Simulation summary

rhombohedral platinum disulphide (space group R-3m, #166), atomically thin sheet, number of layers: 1; HSEsol; EA: 4.32 eV